Calculated properties

compound & symmetry & functional & F_vib including zero-point energy at 50 K [meV/atom] & F_vib including zero-point energy at 100 K [meV/atom] & F_vib including zero-point energy at 200 K [meV/atom] & F_vib including zero-point energy at 298 K [meV/atom] & F_vib including zero-point energy at 600 K [meV/atom] & F_vib including zero-point energy at 1000 K [meV/atom] \\
\hline
LiTmSiO₄ & Pnma & r2SCAN & 78 & 77 & 68 & 53 & -27 & -187 \\
NiCu2Zn & P4/mmm & r2SCAN & 33 & 30 & 14 & -13 & -139 & -364 \\